crystal	symmetry	method	remark	ΔE_f [eV/atom]
CoPt2Cu3	Cmcm, no. 63	HSE06	doubtful	-0.19